We ran DFT (PBEsol) on a neutral Pd vacancy (site 2 of 4) in Pd7In3 [C2/m] (30-atom cell) (remark: doubtful: it relaxed to a cell whose proportions differ from the given one's by over 8%) and found that its electronic density of states near the Fermi level (within about 0.4 eV) is 0.361 states/eV per atom.
We ran DFT (PBEsol) on Mn_Mg in MgZr6Al [P4/mmm] (sublattice concentration 1/4) and found that its energy of substitution is 0.7 eV.
When an O3-sodium titanium disulfide(11-20) slab (t_film = 6.9 Å) is calculated with DFT (r2SCAN), the E_surf is 0.6 J/m².
We ran r2SCAN+D3(BJ) on a discandium trisulfide(010) slab [C2/c] (t_film = 16.3 Å) and found that its electron affinity is 4.4 eV.
When neutral V_In (10-fold site) in SrIr2In9 [P6/mmm] (36 atoms per supercell) is calculated with DFT (r2SCAN), the electronic density of states near the Fermi level (within about 0.4 eV) is 0.257 states/eV per atom.
When neutral C_i in MgTi2Pt2 [P4/mbm] (30 atoms per supercell) is calculated with hybrid DFT (HSE06), the electronic density of states near the Fermi level (within about 0.4 eV) is 0.372 states/eV per atom.
We ran DFT (r2SCAN) on Nb2IrSi2 [P4/mbm] and found that its electronic density of states near the Fermi level (within about 0.2 eV) is 0.806 states/eV per atom.
We ran hybrid DFT (HSE06) on Sn3Ge2Si7 [Pm] and found that its calculated widest gap in the density of states around EF is 0.810 eV and its calculated HOMO-LUMO energy gap ΔEHL is 0.810 eV.
We ran DFT (LDA) on a Ti3V2N4(001) slab [C2/m] (t_film = 18.6 Å) and found that its calculated VBM–CBM gap is 0.0 eV.
When the (100) surface of Be4B [P4/nmm] (10.0 Å film) is calculated with DFT (PBEsol), the WF is 4.9 eV.
We ran DFT (PBEsol) on Al_B (site 2 of 2) in beta-mercury tetraborate (sublattice concentration 1/16) (remark: doubtful: the cell isn't fully relaxed) and found that its energy of substitution is -0.4 eV.
When MgFeIr2 [Fm-3m] is calculated with rVV10 (remark: without LO-TO splitting), the ω_max(Γ) is 336 cm-1.